{"formula": "monoclinic AuBi7Ge8Te20(010) surface", "sg": "Cm", "xc": "r2SCAN+rVV10", "surface energy [J/m2]": 0.53}
{"formula": "orthorhombic Sc2Se2Te", "sg": "Immm", "xc": "derived from HSE06, and from the study of doping limits (r2SCAN+rVV10, against HSE06's band edges)", "span between the two doping limits [eV]": 1.59}
{"formula": "tetragonal BNb2(103) surface", "sg": "I4/mcm", "xc": "r²SCAN", "work function [eV]": 3.98}
{"formula": "trigonal CIn8N7Zr16", "sg": "P-3m1", "case": "spin polarisation off", "xc": "r²SCAN", "density [g/cm³]": 7.34, "cohesive energy [eV/atom]": 5.91, "states at Fermi level [per eV per atom]": 0.40}
{"formula": "monoclinic C16Si15Ta", "sg": "Cm", "xc": "r²SCAN", "volume [Å³/atom]": 10.6}
{"formula": "monoclinic O7PbTi3", "sg": "P21/m", "xc": "derived from HSE06, and from the study of self-trapping (r2SCAN, with the carrier's self-interaction removed), with any spin-orbit correction", "calculated band gap, with any spin-orbit shift, less the depth of the self-trapped hole's level [eV]": 2.13}
{"formula": "monoclinic Ca2CoIrO6", "sg": "P21/c", "xc": "r²SCAN", "remark": "the crystal is unstable", "energy to give off O2 [eV per molecule]": -1.15}
{"formula": "orthorhombic AsInMg2N4(010) surface", "sg": "Pmn21", "xc": "r²SCAN", "ionization potential [eV]": 4.80}
{"formula": "orthorhombic NaO2Sb", "sg": "Pbca", "xc": "HSE06", "calculated band gap [eV]": 4.36}
{"formula": "Fe3CrV4O16", "sg": "C2", "xc": "r2SCAN+U", "energy of a vacancy of O in a face [eV]": 2.09}
{"formula": "Ni(111) surface", "xc": "r²SCAN", "remark": "on (111)", "barrier to splitting gaseous H2 in r2SCAN [eV]": 0.03, "barrier to splitting adsorbed H2 in r2SCAN [eV]": 0.04, "transition-state energy for splitting H2 in r2SCAN [eV]": -0.19, "energy of H2's fragments side by side in r2SCAN [eV]": -1.21}
{"formula": "trigonal Se2Sn3Te", "sg": "P-3m1", "xc": "rev-vdW-DF2", "volume [Å³/atom]": 28.9}
{"formula": "tetragonal Ag2Bi2La(101) surface", "sg": "P4/nmm", "xc": "r2SCAN+rVV10", "surface energy [J/m2]": 0.53}
{"formula": "Y2IrGa3", "sg": "Pmc21", "case": "species: O2", "xc": "r2SCAN+rVV10", "energy given off on taking up O2 [eV per molecule]": 11.33, "mass that the first step takes up as O2 [%]": 1.7}
{"formula": "monoclinic B32Fe8Ga2OSc6", "sg": "Cm", "case": "spin polarisation off", "xc": "r²SCAN", "formation energy [eV/atom]": -0.41}
{"formula": "tetragonal B2GaTa5(001) surface", "sg": "I4/mcm", "xc": "the study of adsorption in BEEF-vdW (on RPBE's structures)", "spread of the adsorption energy of H over BEEF-vdW's ensemble [eV]": 0.07}